Calculated properties

r²SCAN gives W on Zn's site near the interface of amorphous HfO2 on amorphous InGaZn4O7 (2.7 Å into the amorphous InGaZn4O7 from interface 1) (remark: one site in one model; shallow levels aren't counted; includes a wider rearrangement of the stack) a stable charge across the gap of amorphous InGaZn4O7 of 4 e.
TASK predicts that interstitial In near the interface of amorphous Al2O3 on amorphous InGaZn4O7 (4.7 Å into the amorphous InGaZn4O7 from interface 2, bonded to 5 O at charge +3) (remark: one site in one model; shallow levels aren't counted; includes a wider rearrangement of the stack; the defect moves or rebonds away from this site) has a stable charge across the gap of amorphous InGaZn4O7 of 3 e.